rSCAN predicts that a Hf-on-Ti substitution in δ-titanium(III) nitride (on 1 of 16 sublattice sites) has a density of states within about 0.4 eV of the Fermi level of 0.396 states/eV per atom.

revTPSS gives SrCaSn in Pnma (remark: doubtful: it includes the strain energy of another functional's geometry) an energy of formation of -0.7 eV per atom.

rSCAN gives Cu3TaSe2S2 in Cmm2 a calculated band gap of 1.9 eV.

PET-OMAD-S+D3(BJ) (machine-learned potential) predicts that AlIn2GaTeSe3 in Cm has an energy of formation of -0.4 eV per atom.

PBEsol predicts that a neutral Ti vacancy (site 1 of 2) in HfTi3N4 in R-3m (32-atom cell) (remark: doubtful: the average over energy may be far from the value at the Fermi level itself, and can even change the other way) has a density of states within about 0.4 eV of the Fermi level of 0.367 states/eV per atom.

HSE06@PBE gives the (010) surface of SnSiO4 in P2_1/c (9.1 Å thick layer) an electron affinity of 5.5 eV.

WC predicts that NiRu in R-3m has a density of states within about 0.2 eV of the Fermi level of 1.339 states/eV per atom and a mean Fermi velocity of 3.655 10⁵ m/s.

r2SCAN predicts that tetragonal Zr2Fe (remark: doubtful: it includes the strain energy of another functional's geometry) has an energy of formation of 0.0 eV per atom.

PBE predicts that a (001) film of calcium dibromide (CaBr2) (about 11 Å thick, with strontium in place of the outermost calcium) has an ionization potential of 6.0 eV.

rev-vdW-DF2 gives a sheet of WMoSe4 in Pmmn (3 layers) an ionization potential of 5.1 eV.

PBEsol predicts that In5N2P3 in Imm2 has a lowest optical phonon at the zone centre (negative if imaginary) of 51.38 cm⁻¹.

r2SCAN predicts that HfZr2CN2 in P3m1 has a lattice constant a of 3.258 Å and a lattice constant c of 7.975 Å.

r2SCAN predicts that a Fe-on-Co substitution in IrCoCu2Al4 in Cmm2 (on 1 of 4 sublattice sites) has a substitution energy of 0.7 eV.

PBEsol gives the (100) surface of CaPd2Ge2 in I4/mmm (4.3 Å thick layer) a surface energy of 1.1 J/m².

LDA predicts that CdZnSiO4 in I212121 (remark: doubtful) has a hole mass (harmonic mean over directions) of 4.855 m_e.

PBE gives the (11-20) surface of gamma-molybdenum monocarbide in P-6m2 (10.1 Å thick layer) a density of states within about 0.2 eV of the Fermi level of 0.435 states/eV per atom.